| Compound | Theory | Electronic permittivity | Refractive index | Birefringence | Reflectance below the gap | Electronic polarisability [Å³ per formula unit] |
|---|---|---|---|---|---|---|
| half-Heusler FeTaSb | HSE | 17.7 | 4.21 | 0.000 | 0.379 | 10.5 |